## tetragonal Ba₄Al₆WO₁₆ (barium aluminum tungsten oxide) (space group #119), temperature: 300
Boltzmann equation in the hybrid HSE06 results
average phonon linewidth-to-frequency ratio at 300 K from the Boltzmann transport equation with HSE06: 12.60 %

## monoclinic KFeS₂ (potassium iron sulfide) (space group #14), temperature: 300
Boltzmann equation in the hybrid HSE06 results
average phonon linewidth-to-frequency ratio at 300 K from the Boltzmann transport equation with HSE06: 7.60 %
relative coherence contribution to the lattice thermal conductivity at 300 K (BTE, HSE06): 37.00 %

## tetragonal PtVO₄ (platinum vanadium oxide) (space group #109), temperature: 300
Boltzmann equation in the hybrid HSE06 results
average phonon linewidth-to-frequency ratio at 300 K from the Boltzmann transport equation with HSE06: 1.21 %
relative coherence contribution to the lattice thermal conductivity at 300 K (BTE, HSE06): 2.23 %

## rhombohedral Cs-Cd-Tl-Pb compound Cs₆CdTl₆Pb₆ (space group #148), temperature: 300
Boltzmann equation in the hybrid HSE06 results
average phonon linewidth-to-frequency ratio at 300 K from the Boltzmann transport equation with HSE06: 14.28 %